Computed values

HSE06+rVV10 on r2SCAN+rVV10 geometries predicts that lone nickel atom on a free-standing one-layer 1H-MoS₂ membrane with a top-side S vacancy dimer (remark: the same calculation in r2SCAN+rVV10 missed its lab check; the top is a crossing of two electronic states) has an energy relative to the free atom (at the transition state for passing through) of -0.33 eV and an energy relative to an adatom on the pristine sheet (at the transition state for passing through) of 1.98 eV.

PBE0-D3(BJ)//ωB97X-D3(BJ) predicts that the gas-phase ion-pair formation e⁻ + SnF4(CO) → SnF4⁻ + CO⁺ + e⁻ (remark: not checked against measurements) has a thermochemical threshold energy at 0 K of 11.75 eV.

ωB97X-D3(BJ) gives gaseous Hf(SiMe3)Cl3⁻ (doublet, anion of: trichloro(trimethylsilyl)hafnium) a lowest Hirshfeld spin population on one Cl atom of 0.03 and a highest Hirshfeld spin population on one Cl atom of 0.04.

B2GP-PLYP-D3(BJ)//ωB97X-D3(BJ) gives gaseous RhI3 (name: rhodium triiodide) (remark: a ground state's spin is unsure) an electronic energy of the triplet relative to the singlet of 0.71 eV.

ωB97M-V//r2SCAN+rVV10 predicts that the reaction Sn(OCH3)* + CH3OH(g) → Sn(OCH3)2* + H* (on O) at a top Sn atom (originally bonded to 5 O) on adsorbate-free rutile-type SnO₂(110) (1.29 nm² supercell) (remark: not checked against measurements; a state may be metastable; sensitive to the slab's thickness) has a reaction energy of the ligand's uptake of 0.02 eV.

RPBE//r2SCAN+rVV10 gives the etch step F2(g) → 2 F (near the surface, with no covalent bond to it), with none of the surface's bonds parted, where F isn't free, but shares its unpaired electron with O, 2.0 Å away (the first reaction of F2 near the Si-O back bond of (*O)SiF3; once the site has reacted with 2 HF) on α-cristobalite SiO2(101) with 4.9 F per nm² (1.63 nm² cell) (remark: not checked against measurements) an adsorption energy before reaction (negative if bound) of 0.20 eV.

RPBE//rev-vdW-DF2 predicts that surface-bound CN on the mixed Hf/N-terminated (100) plane of HfN (supercell area of 1.03 nm²) (remark: not checked against measurements; lies above a mixture of thinner and denser layers in rev-vdW-DF2) has a mean formation energy per adsorbate (9.7 per nm², against CH4(g), NH3(g) and H2(g)) of 2.93 eV.

ωB97X-D3(BJ) predicts that the gas-phase oxidative addition of Si₂H₆ to Co(CH₂CHCH₂)(CO)₂ to form Co(CH₂CHCH₂)(SiH₃)₂(CO)₂ has an activation entropy at 298 K and 1 bar (from separated reactants, singlet path) of -172.3 J/(mol K) and a zero-point contribution to the activation enthalpy (from separated reactants, singlet path) of 7.8 kJ/mol.

DFT-r2SCAN predicts that an O atom (neighbours In at 2.09 Å (which has 6 O), In at 2.12 Å (4 O), In at 2.16 Å (5 O); 3.0 Å from the defect) at an O vacancy (charge +1; the missing O was bonded to 2 In and 1 Ga; nearest metals Ga at 1.8 Å, In at 2.1 Å, In at 2.4 Å, In at 2.8 Å and Ga at 3.4 Å) in amorphous oxide with a metal composition of In:Ga:Zn = 2:1:1 (remark: not checked against measurements; a learned potential made the glass; this form is never the stable one in HSE06) has an isotropic ¹⁷O hyperfine coupling of -44.9 MHz, a principal ¹⁷O hyperfine value (smallest in size) of -33.5 MHz, a principal ¹⁷O hyperfine value (middle in size) of -33.8 MHz and a principal ¹⁷O hyperfine value (largest in size) of -67.4 MHz.

DFT-HSE06 predicts that Ga-site Sn with added H close to the a-SiO₂/a-InGaZnO₄ interface (d_int = 6.3 Å (in a-InGaZnO₄, from interface #1)) (remark: one site in one model) has a net spin moment (charge state +2) of 0.00 μB.

DFT-PBEsol gives the band of the Si-H stretch of SiH bonded to two Ge and Si (one mode per cell) at the reacting site after the step SiH4(g) → SiH3* + H* (at the two atoms of one dimer (bare Si and bare Si)) on clean Si0.25Ge0.75(001)-2×1 (2.5 nm² cell) (remark: the product may have lower forms) a harmonic wavenumber of 2082 cm-1.

r2SCAN + T-matrix and Boltzmann transport gives P on O's site in wurtzite ZnO in P63mc (charge -1, no free-carrier scattering, 1e20 defects/cm³) (remark: this method missed its lab check on dopants that give free carriers; the defect's scattering is probably a little low; the change in the bonds probably reaches beyond the atoms calculated) a mean phonon-defect scattering rate (1.5 THz) of 4.6 ns⁻¹, a mean phonon-defect scattering rate (2 THz) of 28 ns⁻¹, a mean phonon-defect scattering rate (3 THz) of 48 ns⁻¹ and a mean phonon-defect scattering rate (4 THz) of 48 ns⁻¹.